{"formula": "clean Ru(0001) surface", "case": "band of the skeletal bend at Ru bonded to C and 9 Ru (mixed with the skeletal bend at CH2 bonded to C and three Ru; antisymmetric Ru-C stretch of CH2 bonded to C and three Ru; one mode per cell) at the reacting site after the step ZnEt2 → ZnEt* + Et*, 1.0 nm² cell", "xc": "r²SCAN+rVV10", "remark": "not checked against measurements; the product may have lower forms", "absolute IR intensity A per cell (E-field perpendicular to the surface) [km/mol]": 0.0}
{"formula": "(101)-oriented alpha-cristobalite SiO2 with 4.9 Q3 Si-OH surface sites per nm²", "case": "band of the bend of OH bonded to Hf and Si (mixed with the O-C stretch of CH3 bonded to O; one mode per cell) at the reacting site after the step O-Hf(OMe)3* + H2S → O-Hf(OMe)2(SH)* + MeOH (earlier: Hf(OMe)4 monomer binds at O-H and loses OMe as MeOH), 1.6 nm² cell", "xc": "r²SCAN+rVV10", "remark": "not checked against measurements; the product may have lower forms", "absolute IR intensity A per cell (E-field perpendicular to the surface) [km/mol]": 220}